{"formula": "Ba4Au2In", "sg": "Cmmm", "xc": "r²SCAN", "(ρλ)_max (worst transport axis) [×10⁻¹⁶ Ω m²]": 29.9}
{"formula": "vanadium nickel phosphide (VNi2P2)", "sg": "P-3m1", "xc": "r²SCAN", "(ρλ)_max (worst transport axis) [×10⁻¹⁶ Ω m²]": 13.6}
{"formula": "VW6Cr", "sg": "Cmmm", "xc": "r²SCAN", "(ρλ)_max (worst transport axis) [×10⁻¹⁶ Ω m²]": 9.86}
{"formula": "Mn-Ru-Ga compound MnRu3Ga2", "sg": "Cmmm", "xc": "r²SCAN", "(ρλ)_max (worst transport axis) [×10⁻¹⁶ Ω m²]": 25.3, "degree of spin polarization of the current [%]": -24}
{"formula": "Mg-Au-In compound Mg2Au3In", "sg": "P4/mmm", "xc": "r²SCAN", "(ρλ)_max (worst transport axis) [×10⁻¹⁶ Ω m²]": 13.0}
{"formula": "Ba-Cu-Zn compound Ba2Cu3Zn", "sg": "Fmmm", "xc": "r²SCAN", "(ρλ)_max (worst transport axis) [×10⁻¹⁶ Ω m²]": 21.2}
{"formula": "Rh-Ir compound Rh5Ir7", "sg": "C2/m", "xc": "r²SCAN", "(ρλ)_max (worst transport axis) [×10⁻¹⁶ Ω m²]": 7.50}
{"formula": "Mg-Bi compound MgBi2", "sg": "Cmcm", "xc": "r2SCAN+rVV10", "(ρλ)_max (worst transport axis) [×10⁻¹⁶ Ω m²]": 31.0}
{"formula": "NbN", "sg": "P-62m", "xc": "r²SCAN", "(ρλ)_max (worst transport axis) [×10⁻¹⁶ Ω m²]": 37.7}
{"formula": "Ti-Zn-Al compound Ti3Zn4Al2", "sg": "C2/m", "xc": "r²SCAN", "(ρλ)_max (worst transport axis) [×10⁻¹⁶ Ω m²]": 28.2}
{"formula": "lanthanum palladium oxide (LaPd2O4)", "sg": "I41/a", "xc": "r²SCAN", "(ρλ)_max (worst transport axis) [×10⁻¹⁶ Ω m²]": 146, "degree of spin polarization of the current [%]": 9}
{"formula": "Ti-Ir-Pd-Al compound TiIrPdAl", "sg": "I-4m2", "xc": "r²SCAN", "(ρλ)_max (worst transport axis) [×10⁻¹⁶ Ω m²]": 50.1}
{"formula": "Sr-Rh-Ga compound Sr2Rh2Ga", "sg": "C2/c", "xc": "r²SCAN", "(ρλ)_max (worst transport axis) [×10⁻¹⁶ Ω m²]": 31.3}
{"formula": "Ba-La-Au compound BaLa4Au5", "sg": "P4/mmm", "xc": "r²SCAN", "(ρλ)_max (worst transport axis) [×10⁻¹⁶ Ω m²]": 24.0}
{"formula": "Sr-Pd-Zn compound SrPd2Zn3", "sg": "P6/mmm", "xc": "r²SCAN", "(ρλ)_max (worst transport axis) [×10⁻¹⁶ Ω m²]": 14.5}
{"formula": "Ca-Ag-Zn compound Ca3Ag2Zn", "sg": "P4/mmm", "xc": "r²SCAN", "(ρλ)_max (worst transport axis) [×10⁻¹⁶ Ω m²]": 10.5}